| compound | symmetry | system | theory | remark | ²⁷Al isotropic hyperfine coupling constant [MHz] | ²⁷Al anisotropic hyperfine constant b (A∥ = a + 2b) [MHz] |
|---|---|---|---|---|---|---|
| α-Al2O3 | R-3c | Ca on Al's site next to Ge on Al's site, charge -1, spin 1/2, about C3 symmetry, nucleus: Al with 6 O at 1.84 to 1.99 Å, 3.51 Å from the atom with the most spin, mean of 3 alike | PBEsol on HSE06 geometries | this charge is never the stable one; the isotropic part lacks core polarization | 10.4 | 0.70 |
| AlN | - | gold incorporated on the aluminum sublattice (Au_Al), charge -1, spin 1/2, about C3v symmetry, nucleus: Al with 4 N at 1.86 to 1.91 Å, 3.11 Å from the atom with the most spin, mean of 3 alike | HSE | the isotropic part lacks core polarization | -12.2 | -0.39 |